{"formula": "CrMg₂CaN₄", "sg": "Pmn2₁, #31", "xc": "r2SCAN", "remark": "signs depend on the cell's orientation", "piezoelectric constant e15 [C/m²]": 0.09, "piezoelectric constant e24 [C/m²]": 0.53, "piezoelectric constant e31 [C/m²]": 0.79, "piezoelectric constant e32 [C/m²]": 0.27, "piezoelectric constant e33 [C/m²]": -0.94}
{"formula": "MnS₂O₄As₂F₁₂", "sg": "Fdd2, #43", "xc": "r²SCAN+U and HSE06", "remark": "signs depend on the cell's orientation", "piezoelectric constant e15 [C/m²]": -0.17, "piezoelectric constant e24 [C/m²]": -0.12, "piezoelectric constant e31 [C/m²]": -0.16, "piezoelectric constant e32 [C/m²]": -0.22, "piezoelectric constant e33 [C/m²]": -0.29}
{"formula": "C₃H₄KN₇O", "sg": "P2₁, #4", "xc": "r²SCAN+rVV10 and r²SCAN", "remark": "signs depend on the cell's orientation", "piezoelectric constant e14 [C/m²]": 0.06, "piezoelectric constant e16 [C/m²]": 0.04, "piezoelectric constant e21 [C/m²]": 0.07, "piezoelectric constant e22 [C/m²]": 0.06, "piezoelectric constant e23 [C/m²]": 0.35, "piezoelectric constant e25 [C/m²]": 0.11}
{"formula": "IrFeSrO₆", "sg": "P312, #149", "xc": "r²SCAN+U and PBEsol+U", "remark": "signs depend on the cell's orientation", "piezoelectric constant e14 [C/m²]": -0.35, "piezoelectric constant e22 [C/m²]": -0.22}